Calculated properties

* tetragonal HgMgS2 (space group I-42d, #122): PBEsol (remark: doubtful) direction-averaged optical dielectric constant 6.223, mean phonon thermal conductivity κph at a temperature of 300 K 1.551 W/mK, 300 K lattice thermal conductivity (LTC) transverse to the c axis 1.550 W/mK, κph ∥ c at 300 K 1.552 W/mK, direction-averaged lattice contribution to the thermal conductivity at 300 K with every element isotopically pure 1.571 W/mK, static refractive index n(0) averaged over directions 2.494
* orthorhombic Cd3ZnTe4 (space group Amm2, #38): r2SCAN direction-averaged optical dielectric constant 7.102, static refractive index n(0) averaged over directions 2.665
* rhombohedral BSiPN4 (space group R3, #146), +4.5% biaxial strain parallel to (10-10): PBEsol+D3(BJ) direction-averaged optical dielectric constant 3.897, static refractive index n(0) averaged over directions 1.974
* Rb2SeCl4IBr (space group I4mm), +1.2% biaxial strain in the (110) plane: PBEsol direction-averaged optical dielectric constant 4.190, static refractive index n(0) averaged over directions 2.047
* trigonal ZrLiCsF6 (space group P312, #149): LDA direction-averaged optical dielectric constant 2.077, static refractive index n(0) averaged over directions 1.441, extraordinary minus ordinary refractive index -0.002
* triclinic Ga3AlZn4P4O4 (space group P1, #1): r2SCAN direction-averaged optical dielectric constant 7.006, static refractive index n(0) averaged over directions 2.647
* orthorhombic MgCaSeS (space group Amm2, #38): LDA direction-averaged optical dielectric constant 5.472, static refractive index n(0) averaged over directions 2.339
* rhombohedral Ag3K3P2 (space group R-3m, #166): r²SCAN+D4 direction-averaged optical dielectric constant 6.944, static refractive index n(0) averaged over directions 2.635